Mg4SnSb [P4/mmm] | HSE | E_f -0.2 eV per atom
ordered Hg0.5Zn0.5C2N2S2 [I-4, no. 82] | optB88-vdW (remark: doubtful: it relaxed to a cell whose proportions differ from the given one's by over 8%) | E_f 0.0 eV per atom
ZrW2S6 [C2/m] | optB88-vdW | E_f -1.2 eV per atom
ordered Sc0.5Ga0.5N [P-3m1, no. 164] | r²SCAN | E_f -1.2 eV per atom
C2Sc2Ti [C2/c, no. 15] | optB88-vdW (remark: doubtful: it includes the strain energy of another functional's geometry) | E_f -0.7 eV per atom
Sr3Bi2O8 [R-3m] | HSE | E_f -1.7 eV per atom
GeN4Sc2Zn [I-4, no. 82] | PET-MAD-S 1.6 (machine-learned potential) | E_f -1.1 eV per atom
Ni2PdSe4 [Cmmm, no. 65] | LDA (remark: doubtful: it includes the strain energy of another functional's geometry) | E_f -0.2 eV per atom
BCa2IN2 [R-3m, no. 166] | r²SCAN | E_f -1.6 eV per atom
GaRh2V [Fm-3m, no. 225] | r²SCAN | E_f -0.6 eV per atom
Nb3CN2 [P-62m] | HSE (remark: doubtful: it includes the strain energy of another functional's geometry) | E_f -1.0 eV per atom
CuIn5 [P-3m1, no. 164] | r²SCAN | E_f 0.1 eV per atom